According to r²SCAN+rVV10, a Zn_Cu center in TiCuAl (space group P3m1) (dopant: Zn, 25%) has a computed electronic gap between occupied and empty levels of 0.000 eV. At the DFT (r2SCAN) level, a (110) slab of SnSSe (space group Imma) (d_slab = 10.6 Å) shows an average nearest-neighbor distance of 2.571 angstrom, a film thickness measured between the outermost atomic centers of 8.796 angstrom and a minimum distance between any two atoms of 2.480 angstrom. At the DFT (PBEsol) level, MoFe2B4 (space group Immm) shows a net magnetic moment μ of 0.2 μ_B/atom. According to DFT (PBE), a (010) slab of WMo2 (space group Fmmm) (d_slab = 6.7 Å) has an average nearest-neighbor distance of 2.682 angstrom, a film thickness measured between the outermost atomic centers of 4.333 angstrom and a minimum distance between any two atoms of 2.681 angstrom.